Calculated properties

HSE06 run on interstitial O2 molecule in a-InGaZnO of composition In:Ga:Zn = 2:1:2, at a void-edge site hosting molecular O2 (S = 1) at q = 0, neither O coordinated to a metal (remark: a learned potential made the glass; not checked against measurements, and a related check on crystals missed; one site in one model; includes a lasting rearrangement of the glass) finished: trap depth E_c − E_t (0/−2) = 0.70 eV, trap depth E_c − E_t (0/−1) = 0.38 eV
HSE06+D3(BJ) run on interstitial O near the interface of amorphous HfO2 on monolayer MoS2, 0.0 Å into the monolayer MoS2 from interface 2, bonded to 1 Hf + 1 S at charge 0, bonded to 1 Hf + 1 S at charge -2 (remark: one site in one model; a metastable level; includes a wider rearrangement of the stack; not converged with the cell's size; this method missed its lab check) finished: thermodynamic charge transition level ε(0/-1) relative to the valence band maximum of monolayer MoS2 = 2.03 eV, ε(0/-1) below the CBM of monolayer MoS2 = 0.09 eV, ε(0/-1) − E_VBM, a-HfO2 = 2.94 eV, trap depth below the conduction band of amorphous HfO2, 0/-1 transition = 2.61 eV, thermodynamic charge transition level ε(-1/-2) relative to the valence band maximum of monolayer MoS2 = 1.95 eV, ε(-1/-2) below the CBM of monolayer MoS2 = 0.17 eV
r2SCAN run on wurtzite AlN in P6_3mc, (V_N–Sc_Al) defect complex, charge +3, atom: Al with 4 N at 1.82 to 2.14 Å and 3 Al at 2.61 to 2.62 Å, 2.7 Å from the defect finished: ground-state partial charge on aluminum from Bader analysis = 2.37 e, defect-induced change in the Bader charge on aluminum = -0.03 e
r2SCAN+rVV10 run on hydroxylated β-Ga2O3(010) surface with 5.8 terminal and 5.8 bridging OH groups per nm², N atom (in C11H25HfN3; bonded to H, 2 C and Hf; donating an H bond to O) of reacted HfCp(NMe2)3 (turned into C11H25HfN3 (with H2 from the slab, on O)), adsorbate coverage of 0.73 per nm² (remark: other products may be lower) finished: nitrogen–hydrogen bond length = 1.03 angstrom, nitrogen–carbon bond length = 1.48 angstrom, nitrogen–hafnium bond length = 2.38 angstrom, H···acceptor distance of the hydrogen bond donated to O = 2.00 angstrom, height along the surface normal, measured from the adsorbate-free slab's topmost heavy atom = 1.0 angstrom
r2SCAN run on amorphous InGaZnO4, O atom (bonded to 1 In, 1 Ga and 2 Zn; 3.34 Å from the defect) at interstitial H (charge +1; as a hydroxyl; nearest metals In at 2.5 Å, Zn at 2.5 Å, Zn at 2.5 Å, Ga at 2.8 Å and Zn at 3.1 Å) (remark: such values missed their lab check; a learned potential made the glass) finished: ¹⁷O QCC (C_Q) = 2.80 MHz, quadrupolar asymmetry parameter η_Q = 0.82
PW6B95-D3(BJ)//ωB97X-D3(BJ) run on abstraction reaction AlH(CH3)2 + O → AlH(CH2)(CH3) + OH in the gas phase (remark: the same calculation in ωB97M-V missed its lab check on activation energies; the saddle lies below the separated products) finished: transition-state enthalpy relative to the separated reactants at 298 K for the triplet pathway = -111.6 kJ/mol
PBEsol ΔSCF on r2SCAN+rVV10 geometries run on pristine Co(0001), surface Co atom (bonded to 9 Co, and to Cl of the adsorbate; 0.1 Å above the adsorbate-free surface's top heavy atom; one of 4 alike) beside intact adsorbed HfCp2Cl2, adsorbate coverage of 1.19 per nm² (remark: its lab check passed, but had no case like this; its calibration, in a metal, may not carry over; about the mean of a spin-split line) finished: Co 2p3/2 binding energy (referenced to the Fermi level, calibrated to one measured line) = 778.12 eV
PBEsol + harmonic transition-state theory on rescaled r2SCAN geometries and vibrations run on orthorhombic ZrSi2 in Cmcm, Cl_i migration, Cl replacing Si at rest, the Si atom expelled, D along [010] (slowest direction) (remark: not checked against measurements; one saddle of the network is mostly a move of host atoms, with an assumed prefactor; most of the impurity would be trapped at vacancies, so a measured diffusivity would be lower; reaching this path from the most stable site may cost more) finished: log₁₀[D(100 °C)/(m² s⁻¹)] = -38.4, log₁₀[D(400 °C)/(m² s⁻¹)] = -24.5, log₁₀[D(800 °C)/(m² s⁻¹)] = -18.1, diffusion E_a (local Arrhenius slope, 400 °C) = 2.30 eV, base-10 logarithm of the Arrhenius prefactor for diffusion in m²/s at 400 °C = -7.3
HSE06 on r2SCAN geometries run on amorphous 2:1:3 indium-gallium-zinc oxide, O atom (bonded to 1 In and 3 Zn; 3.49 Å from the defect) at interstitial H (charge +1; as a hydroxyl; nearest metals In at 2.5 Å, Zn at 2.6 Å, In at 2.6 Å, Zn at 2.7 Å and Zn at 2.8 Å) (remark: such values missed their lab check; a learned potential made the glass) finished: ¹⁷O QCC (C_Q) = 2.32 MHz
HSE06-D3//r2SCAN+rVV10 run on CoCp2 adsorbed on bare GaAs(110), molecular adsorption, coverage 0.74 nm⁻² (remark: the same calculation in r2SCAN+rVV10 missed its lab check) finished: ΔE_ads (negative means binding) = -1.05 eV
HSE06 ΔSCF on r2SCAN+rVV10 geometries run on OH-terminated GaN(0001) with H2O replacing OH on one in four of the top Ga atoms, surface O atom (bonded to H, and to Si of the adsorbate; accepting 2 H bonds from O, donating an H bond to O; 1.4 Å above the adsorbate-free surface's top heavy atom) beside reacted SiMe3Cl (split into C3H10OSi (with OH from the slab, with no bond to the surface) and Cl (on Ga)), adsorbate coverage of 0.95 per nm² (remark: its lab check passed, but had no case like this; the slab has an unscreened polarization field; the surface is metastable, as it has a lower form; the slab's own field lowers the top's lines by roughly 0.2 eV against the substrate's; other products may be lower) finished: E_B(O 1s) (adsorbate-free surface E_vac = 0, calibrated to one experimental line) = 536.55 eV
a mean-field microkinetic model on r2SCAN+rVV10//rev-vdW-DF2 (worse than guessing on published processes) run on CoSi2-on-CoSi2(111) thermal ALD (Si-terminated starting surface, Co(CO)3(NO) pulse, then Si2Cl6 pulse, then H2 pulse), doses: 10 Pa for 2 s then 100 Pa for 10 s then 100 Pa for 10 s, with 5 s purges (remark: this model missed its lab check; the model has no sink for the precursor's carbon, so any that stays limits growth; saturation is unsure, as dense layers rebuild the surface; no growth of CoSi2, with solid Si3N4 favoured; that may be false, as this functional puts deposition too far uphill; not yet steady) finished: net areal density of Co atoms added per cycle at 300 °C = 0.071 atoms/nm², net areal density of Si atoms added per cycle at 300 °C = 0.072 atoms/nm²
optB86b-vdW on r2SCAN geometries run on Mo3Si in Pm-3n, Na on Mo's site, rich limits set by the pure elements or spontaneous vacancies, ignoring other compounds (remark: not checked against measurements) finished: Na impurity formation energy in the Mo-rich limit, referenced to bulk Na = 3.28 eV, Na impurity formation energy in the Si-rich limit, referenced to bulk Na = 2.88 eV
r2SCAN on HSE06 geometries run on monoclinic HfO2 in P21/c, W on Hf's site next to a vacancy of O, charge 0, spin 1, on the O site with 4 Hf at a mean 2.20 Å, about C1 symmetry, nucleus: O with 2 Hf at 2.04 to 2.10 Å and 1 W at 2.06 Å, 2.06 Å from the atom with the most spin (remark: in a test radical the isotropic part was over 25% off the all-electron value) finished: ¹⁷O Fermi contact term = -3.78 MHz, ¹⁷O anisotropic HFCC A_aniso (A∥ = A_iso + 2A_aniso) = -3.17 MHz
DD-PBE0 on HSE06 geometries run on 3C-SiC in F-43m, (C_Si–C_Si) defect complex, 3C, q = +1, S = 1/2, approx. Cs point group finished: summed spin population Σρ(C) = 0.94 electrons, summed spin population Σρ(Si) = 0.07 electrons
RPBE at r2SCAN's lattice run on α-Al2O3 in R-3c, interstitial Al, charge +3, S6 symmetry finished: average Al–O bond length over 6 bonds to the defect Al = 1.867 angstrom
r2SCAN run on BAs (F-43m) with Si on 6.25% of the As sites (2.3×10²¹ cm⁻³), periodic array of neutral dopants, at the undoped r2SCAN lattice, site symmetry -43m (remark: not checked against measurements) finished: average first-shell distance around silicon = 2.039 angstrom, Si off-centering distance = 0.00 angstrom, average bond length of the replaced host atom before doping = 2.072 angstrom
r2SCAN run on amorphous In2O3, In atom (bonded to 6 O; 3.83 Å from the defect) at an O vacancy (charge 0; the missing O was bonded to 4 In; nearest metals In at 2.0 Å, In at 2.1 Å, In at 2.3 Å, In at 2.8 Å and In at 3.4 Å) (remark: not checked against measurements; a learned potential made the glass; the structure isn't a minimum in HSE06; it may ionize in a larger cell; with the core hole its sign may differ) finished: In 1s XPS binding energy shift (initial-state approximation) referenced to the mean of all In sites in the defect-free film = 0.11 eV, initial-state In 1s core-level shift (CLS) from the same atom's binding energy in the pristine structure = 0.04 eV
collision theory for hard spheres 5 Å across run on Rh(C2H5)Cl2 + Zn(C2H5)2 → Rh(C2H5)2Cl + Zn(C2H5)Cl (gas-phase ligand exchange) (remark: not checked against measurements; no saddle was found, and the real rate may be far lower) finished: upper bound on log10(k_∞/cm³ molecule⁻¹ s⁻¹) at 100 °C = -9.6, upper bound on log10(k_∞/cm³ molecule⁻¹ s⁻¹) at 200 °C = -9.5, upper bound on log10(k_∞/cm³ molecule⁻¹ s⁻¹) at 300 °C = -9.5, upper bound on log10(k_∞/cm³ molecule⁻¹ s⁻¹) at 400 °C = -9.5
r2SCAN-D4//ωB97X-D3(BJ) run on gas-phase ion-pair formation e⁻ + MnCp(CO)2(OH2) → MnCp(CO)(OH2)⁻ (as loosely held pieces) + CO⁺ + e⁻ (remark: not checked against measurements; the double hybrid and the other functionals disagree) finished: 0 K thermochemical threshold energy = 14.84 eV
rev-vdW-DF2 with HSE06 band edges run on wurtzite ZnO in P6_3mc, Ru_Zn center, chemical potentials referenced to the elemental phases (remark: not checked against measurements) finished: E_form (E_F at midgap) = 2.97 eV, defect charge state q (E_F at midgap) = 2 e
optB88-vdW//rev-vdW-DF2 run on reaction Rh(EtCp)(chd)(g) + 69/4 O2(g) → Rh(s) + 13 CO2(g) + 17/2 H2O(g), chd: 1,3-cyclohexadiene (remark: this method missed its lab check, putting depositions too far uphill) finished: electronic energy of reaction = -71.67 eV, ΔG_rxn (200 °C, each gas at 1 bar) = -73.21 eV, ΔG_rxn (300 °C, each gas at 1 bar) = -73.62 eV, ΔG_rxn (400 °C, each gas at 1 bar) = -74.04 eV
HSE06 on r2SCAN+rVV10 geometries run on Hf-doped layered hexagonal Al0.75Sc0.25N with charge-compensating cation vacancies (Hf on 6.25%, vacancies on 2.08% of cation sites), layers held flat, lattice-matched in plane to wurtzite (0001), biaxially strained by 0%, one SQS supercell (Al32Sc12Hf3N48) (remark: not checked against measurements) finished: valence-band edge referenced to that of the wurtzite film, with anion-site alignment = 0.68 eV, conduction band offset (this phase's CBM minus the wurtzite film's, aligned on the anions) = -0.29 eV
optB88-vdW//rev-vdW-DF2 run on CH2OH adsorbed on Mo(321) already carrying 3.0 (CH3)3CN adsorbates per square nanometre, lateral cell area: 1.67 nm² (remark: the same calculation in rev-vdW-DF2 missed its lab check on clean surfaces; the layer has a lower arrangement that the search missed; the search may have missed a lower arrangement of the layer; the clean surface's cell may differ in width) finished: coverage-induced change in adsorption energy from the clean surface (positive if weaker) = 0.06 eV
rev-vdW-DF2 run on α-cristobalite SiO2(101) with 4.9 single silanols per nm², band of the C-C stretch of CH bonded to two C and Ru (the lower in wavenumber of 2 such; one mode per cell) at the reacting site after the step O-H* + RuCpEt(CO)2 → O-Ru(C5H5)(CO)2* + C2H6, 1.6 nm² cell (remark: the product may have lower forms) finished: ⟨d⟩ of the stretching bonds = 1.432 angstrom
r2SCAN+rVV10 run on interstitial Fe inside the layer in free-standing monolayer 1T-PtSe2 finished: lowest-energy charge state for a mid-gap Fermi level = 0.00 e
harmonic transition-state theory on RPBE//rev-vdW-DF2 run on the reaction AlH3(N(CH3)3)* → AlH2(N(CH3)3)* + H* on Al-terminated Al3Ti(110) precovered with 15.0 F per nm², 1.4 nm² cell (remark: the layer has a lower arrangement that the search missed; the barrier may be far too high, as the path may not begin at the reactant's lowest pose; the surface itself rearranges; counts from the reactant's rearranged layer; the top may be too high, as its layer is in a higher form than the reactant's; may include a further rebuilding of the surface; any barrier to entering the layer is left out; may be too fast, as any rise to the separated fragments isn't counted) finished: log₁₀ of the reaction probability per gas-surface collision at 300 °C, without blocking by the layer = -17.3
PBEsol run on cubic W in Im-3m, random substitution of tungsten by iodine, N_defects/N_sites = 6.0/100 finished: root mean square deviation (RMSD) of atomic positions from the lattice sites = 0.06 angstrom, largest principal strain against the perfect crystal at equal volume, in any cell, uncertain by up to 2 points = 0.1 %
PBE0-D3(BJ)/SMD//B3LYP-D4 run on H-rich nitride or polysilazane cluster SiH(NH2)2-H: Si-H bond cleavage by aqueous OH⁻, 3 additional explicit H₂O, etchant at 1 mol L⁻¹, associative reaction path (remark: this method missed its lab check; the change with temperature is unreliable) finished: per-bond log10 TST rate (rate in s⁻¹) for 1 M etchant at T = 80 °C = 2.9
PBEsol run on Si diffusion in bulk hcp Ru (remark: the same calculation in r2SCAN missed its lab check) finished: diffusion activation energy Q, including any defect formation = 4.62 eV
r2SCAN run on amorphous In-Ga-Zn oxide (In:Ga:Zn = 1:2:1), O atom (bonded to 1 In and 3 Zn; 3.23 Å from the defect) at an O vacancy holding one H (charge +1; as H on metal; the missing O was bonded to 2 In, 1 Ga and 1 Zn; nearest metals Zn at 2.0 Å, In at 2.2 Å, In at 2.3 Å, Ga at 2.5 Å and In at 3.3 Å) (remark: such values missed their lab check; a learned potential made the glass; the sign means little, as η is near 1) finished: ¹⁷O QCC (C_Q) = -2.25 MHz, quadrupolar asymmetry parameter η_Q = 0.91
r2SCAN run on amorphous 4:1:1 indium-gallium-zinc oxide, O atom (bonded to 2 In, 1 Ga and 1 Zn; 3.89 Å from the defect) at an O vacancy (charge +2; the missing O was bonded to 2 In, 1 Ga and 1 Zn; nearest metals Zn at 2.2 Å, Ga at 2.3 Å, In at 2.5 Å, In at 2.5 Å and Ga at 3.2 Å) (remark: such values missed their lab check; a learned potential made the glass; includes a lasting rearrangement of the glass) finished: ¹⁷O QCC (C_Q) = -1.90 MHz, quadrupolar asymmetry parameter η_Q = 0.13